r2SCAN+rVV10 gives Cd3In2S6 (space group P3m1) a net spin moment of 0.00 μ_B/atom. r2SCAN meta-GGA predicts that FePd7 (space group I4/mmm) has a net spin moment of 0.72 μ_B/atom. r2SCAN+rVV10 gives ZrSnO4 (space group I4_1/a) a net spin moment of 0.00 μ_B/atom. r2SCAN meta-GGA gives CuIn5Te8 (space group C2) a net spin moment of 0.00 μ_B/atom. r2SCAN meta-GGA gives BiSc6Se5 (space group C2/m) a net spin moment of 0.00 μ_B/atom. r2SCAN+U gives Ba7U7O24 (space group P1) (remark: the magnetic order is undecided) a net spin moment of 0.05 μ_B/atom. r2SCAN+rVV10 gives In16Nb15ReO48 (space group R3) (remark: the magnetic order is undecided) a net spin moment of 0.04 μ_B/atom. r2SCAN meta-GGA predicts that CuScW2O8 (space group C2/c) has a net spin moment of 0.00 μ_B/atom. r2SCAN meta-GGA gives Y16Bi15WO48 (space group R3) (remark: the magnetic order is undecided) a net spin moment of 0.04 μ_B/atom. r2SCAN meta-GGA predicts that SrMg11Cu (space group C2/m) has a net spin moment of 0.00 μ_B/atom. r2SCAN+rVV10 predicts that Sr3Sn4Bi (space group I4/mcm) has a net spin moment of 0.00 μ_B/atom. r2SCAN meta-GGA gives Zr4BC3 (space group Pm-3m) a net spin moment of 0.00 μ_B/atom. r2SCAN meta-GGA gives Ca7SiN6 (space group Pbcn) a net spin moment of 0.00 μ_B/atom. r2SCAN+D4 gives ZrMo7S16 (space group Cm) a net spin moment of 0.00 μ_B/atom. r2SCAN+rVV10 gives SnSeS2 (space group P21/m) a net spin moment of 0.00 μ_B/atom. r2SCAN meta-GGA gives Ba6Mg11F34 (space group P-1) a net spin moment of 0.00 μ_B/atom.